| compound | system | functional | remark | energy change from the stoichiometric interface (relative to F2 at 0 K, uncorrected) [eV per F added] |
|---|---|---|---|---|
| short-circuited metal-ferroelectric-metal capacitor with (001)-oriented Pca21 Hf0.5Zr0.5O2 and RuAl(110) electrodes | thickness 8 cation planes, ordered alloy, CsCl-structured RuAl at the film's in-plane lattice, abrupt single-domain model, polarization from the cubic fluorite reference, 1/2 F per outermost cation added at the top interface, P pointing down, away from the top interface | LDA on r²SCAN+rVV10 geometries | not checked against measurements; includes any change in the interface's reconstruction | -3.74 |